Simulation summary

DFT-r2SCAN run on NbNS in No. 14 finished: mean S–neighbor distance (3 nearest neighbors) = 2.565 Å
HSE06+D3 run on Au2Al2SeS3 in Pm finished: mean S–neighbor distance (3 nearest neighbors) = 2.292 Å, mean Se–neighbor distance (3 nearest neighbors) = 2.419 Å
r²SCAN+rVV10 run on W2Se2STe in No. 8 finished: mean S–neighbor distance (3 nearest neighbors) = 2.424 Å, mean Se–neighbor distance (3 nearest neighbors) = 2.535 Å
DFT-r2SCAN run on MgInAlSeS3 in No. 1 finished: mean S–neighbor distance (3 nearest neighbors) = 2.400 Å
DFT-r2SCAN run on Zn4Se3SF4 in No. 1 finished: mean S–neighbor distance (3 nearest neighbors) = 2.293 Å
DFT-HSE06 run on Cs2AcLaS4 in No. 10 finished: mean S–neighbor distance (3 nearest neighbors) = 2.969 Å
r²SCAN+rVV10 run on W2SeS2Te in No. 8 finished: mean S–neighbor distance (3 nearest neighbors) = 2.418 Å, mean Se–neighbor distance (3 nearest neighbors) = 2.531 Å
DFT-r2SCAN run on W2Al2S5O3 in No. 44 finished: mean S–neighbor distance (3 nearest neighbors) = 2.393 Å
DFT-PBEsol run on Sn3Ge3S4Te2 in No. 8 finished: mean S–neighbor distance (3 nearest neighbors) = 2.678 Å
r²SCAN+D3(BJ) run on Hf2ZrS5Se in No. 8 finished: mean S–neighbor distance (3 nearest neighbors) = 2.548 Å
DFT-HSE06 run on Rb2YScS4 in P2/m finished: mean S–neighbor distance (3 nearest neighbors) = 2.695 Å